We ran HSE06 on C3H7ClN8 (No. 2) and found that its theoretical least direct gap is 5.25 eV and its theoretical band gap with spin-orbit coupling is 5.25 eV.
When DyAgSn (No. 186) is calculated with r²SCAN (remark: 4f levels left out), the theoretical band gap with spin-orbit coupling is 0.00 eV.
We ran r²SCAN on GaZrSbO6 (P42nm) and found that its hydrostatic bulk modulus is 208 GPa.
We ran r2SCAN+U on orthorhombic GdTiO3 and found that its electrons per atom (filled shells, Gd 5d) is 1.2, its band centre from the valence band top (filled shells, Gd 5d) is -5.45 eV, its electrons per atom (filled shells, Gd 4f) is 7.1, its band centre from the valence band top (filled shells, Gd 4f) is -5.01 eV, its electrons per atom (filled shells, Ti 3d) is 2.1 and its band centre from the valence band top (filled shells, Ti 3d) is -3.65 eV.